Calculated properties

Si on O's site in amorphous Zr2Al2O7 (mean over sites) was studied in hybrid DFT (HSE06) (remark: this method failed its lab check; a learned potential made the glass), where its (1−/2−) double acceptor level above the valence band equals 4.42 eV, its (1−/2−) double acceptor level below the conduction band equals 0.85 eV, its (2+/0) transition level above the valence band equals 3.95 eV, its (2+/0) transition level below the conduction band equals 1.32 eV, its (0/2−) transition level above the valence band equals 4.50 eV and its (0/2−) transition level below the conduction band equals 0.78 eV.